MACE-MPA-0 (machine-learned potential) gives SnGeCO (R3m) an E_f of 0.03 eV atom⁻¹.

PBEsol predicts that MgPb₂S₂Se (P3m1) has an E_f of -0.63 eV atom⁻¹.